Computed values

Zr-Ir-Cu compound Zr2Ir2Cu (space group C2/c), lattice parameters set to Zr2Co2Cu values
functional: r2SCAN
average nearest-neighbor distance: 2.558 Å
average distance from the Ir site to its 10 nearest neighbors: 2.656 Å